formula & symmetry & system & theory & remark & result \\
\hline
BaNiSb$_2$V & I-4m2 & - & PBEsol & - & elastic stiffness constant C$_{13}$ 49.58 GPa; elastic stiffness constant C$_{33}$ 58.79 GPa; elastic stiffness constant C$_{44}$ 31.80 GPa; maximum atom-resolved spin moment 1.352 μB; Voigt-Reuss-Hill Poisson ratio ν$_{VRH}$ 0.315; longitudinal sound velocity v$_l$ (polycrystalline) 3.631 km s⁻¹ \\
SeTe$_3$WZr & P3m1 & - & v2-sregTM & - & mean density of states in a window of roughly ±0.2 eV centred on E$_F$ 0.280 states/eV per atom \\
HfMg$_2$Ta & P4/mmm & - & OFR2 & - & average volume per atom 19.6 Å3/atom \\
AuCuLu$_{10}$ & I4/mmm & uniaxial [001] strain of +2.4% & r2SCAN & without LO-TO splitting & ω$_{max}$(Γ) 119 1/cm \\
NiCo3 & Pm-3m & - & EAM (force field) & - & lowest Γ-point phonon frequency excluding acoustic modes (imaginary reported as negative) 206.9 1/cm \\
AlF$_6$Rh & R-3 & - & LDA & - & enthalpy of formation -2.69 eV/atom \\
CGe$_3$PbSi$_3$ & Amm2 & (010) in-plane biaxial strain of +2.25%, no out-of-plane cell relaxation & r2SCAN & - & lowest Γ-point phonon frequency excluding acoustic modes (imaginary reported as negative) 50.17 1/cm \\
Ba$_2$HfS$_4$ & I4/mmm & (001) in-plane biaxial strain of -2.25%, no out-of-plane cell relaxation & PBEsol & - & lowest Γ-point phonon frequency excluding acoustic modes (imaginary reported as negative) -35.16 1/cm \\
Ge3Si & P-4m2 & - & PET-OMAD-S (machine-learned potential) & - & average volume per atom 22.0 Å3/atom \\
MnSi$_4$ & Im-3m & - & OFR2 & - & enthalpy of formation 0.12 eV/atom \\
BaLa$_2$MgO$_5$ & Immm & - & PBEsol & - & polycrystalline transverse sound velocity 2.959 km s⁻¹; elastic-constant Debye temperature T$_D$ 396.7 K \\
Cd3SnS4 & I-42m & - & r2SCAN & - & crystal density 4.435 g/cm³; average nearest-neighbour interatomic distance 2.580 angstrom; lattice constant a 6.042 angstrom; lattice parameter c 11.98 angstrom; average distance from the S site to its 4 nearest neighbors 2.613 angstrom \\
Cl$_2$F$_4$GaTl & C2/m & - & r2SCAN & - & static dielectric constant κ 11.0 \\
GaSiTi & Cmcm & (001) in-plane biaxial strain of -1.2% & HISS & - & computed E$_g$ 0.00 eV \\
AlInS$_6$Si$_2$ & Cm & uniaxial [100] strain of -1.2% & rVV10 & - & lowest Γ-point phonon frequency excluding acoustic modes (imaginary reported as negative) 54.55 1/cm \\
C$_6$Nb$_2$Ta$_3$Ti & P3m1 & - & revTPSS & - & mean density of states in a window of roughly ±0.4 eV centred on E$_F$ 0.323 states/eV per atom \\
Cu$_3$GaLa$_2$O$_6$ & C2/m & - & vdW-DF-cx & - & average electron effective mass 0.85 m_e \\
diphosphorus trisulfide & P-1 & - & PET-OMat-S+D3(BJ) (machine-learned potential) & - & average volume per atom 22.1 Å3/atom \\
ordered Cs$_{0.2}$K$_{0.8}$H & C2/m & (001) in-plane biaxial strain of -1% & HSE06 & - & computed E$_g$ 3.89 eV \\
BaMgO$_8$S$_2$ & R-3 & - & PBEsol & - & elastic stiffness constant C$_{33}$ 66.09 GPa; elastic stiffness constant C$_{44}$ 39.51 GPa; Voigt-Reuss-Hill Poisson ratio ν$_{VRH}$ 0.239; longitudinal sound velocity v$_l$ (polycrystalline) 5.117 km s⁻¹; polycrystalline transverse sound velocity 2.997 km s⁻¹; elastic-constant Debye temperature T$_D$ 425.3 K \\
BeCa$_3$O$_4$ & I-42m & - & r2SCAN & without LO-TO splitting & ω$_{max}$(Γ) 613 1/cm \\
BeHgMg$_2$Se$_4$ & R3m & - & r2SCAN & - & enthalpy of formation -0.95 eV/atom \\
K2NaAgF6 & Fm-3m & - & WC & doubtful: a missing or small moment may come from starting with too little spin, or none & mean density of states in a window of roughly ±0.2 eV centred on E$_F$ 0.894 states/eV per atom \\
PdTi$_5$ & Cmmm & - & PBEsol & - & average volume per atom 16.0 Å3/atom \\